[rVV10] HfSnS2Te2 [P-3m1], neutral H_i center, 24-atom cell: electronic DOS in a window of about ±0.4 eV centered on the Fermi energy = 0.285 states/eV per atom
[r2SCAN+SOC] Y5ZrSb6 [C2/m], neutral Y interstitial, 36-atom cell: electronic DOS in a window of about ±0.4 eV centered on the Fermi energy = 0.409 states/eV per atom
[LDA] TaNb3C4 [Pm-3m]: electronic DOS in a window of about ±0.4 eV centered on the Fermi energy = 0.348 states/eV per atom
[r2SCAN] Mg2TiIn3S8 [R-3m], Bi substituting for Mg, 1 in 4: electronic DOS in a window of about ±0.4 eV centered on the Fermi energy = 0.214 states/eV per atom, spin polarisation near the Fermi level = 61.60 %, total spin moment ms of the cell = 2.82 μ_B, maximum site-projected spin moment = 0.977 μ_B